Compound; Symmetry; System; Theory; Remark; Result
α-quartz SiO2; P3221; Hg on Si's site, charge -1, spin 1/2, about C2 symmetry, nucleus: Si with 4 O at 1.60 to 1.62 Å, 6.23 Å from the atom with the most spin, mean of 2 alike; PBEsol on HSE06 geometries; -; spin density integrated over the atom's Voronoi cell 0.001 electrons
monoclinic Al7BN8; Cm; Er at the Al position, ordered compound, not a random alloy, Wyckoff site 4b, 4 × N at d_avg = 1.90 Å; DD-RSH-CAM; this charge state isn't settled; "nearest-neighbour distance dNN of Er (neighbour: N), charge +3 2.16 Å; Δr(Er) from the lattice site, q = +3 0.36 Å; nearest-neighbour distance dNN of Er (neighbour: N), charge +2 2.14 Å; Δr(Er) from the lattice site, q = +2 0.30 Å; nearest-neighbour distance dNN of Er (neighbour: N), charge 0 2.15 Å; Δr(Er) from the lattice site, q = 0 0.18 Å"
Co; P63/mmc; interstitial S, ferromagnetic, most stable site, S next to 7 Co; RPBE; -; "S vibrational energy ħω (lowest of three modes, frozen host lattice) 37 meV; intermediate ħω of the three localized S modes in a rigid host lattice 53 meV; ħω_max of the three S modes (fixed host) 57 meV"
Cl/Ge(100)-(2×1) (two Cl per dimer, one on each atom); -; one impact of a neutral 25 eV Ar atom, incident along the surface normal, on a trajectory passing 0.90 Å from the Cl atom 2.0 Å above the top and 0.65 Å from the Ge atom at the top, substrate at 0 K, depth measured down from the topmost host atom, negative above it; r2SCAN molecular dynamics; one trajectory, not a mean; "potential energy gain after 1.2 fs -0.01 eV; potential energy gain after 7.1 fs 0.06 eV; potential energy gain after 13 fs 0.89 eV; potential energy gain after 19.3 fs 5.27 eV; potential energy gain after 25.1 fs 10.24 eV; potential energy gain after 26.9 fs 9.94 eV"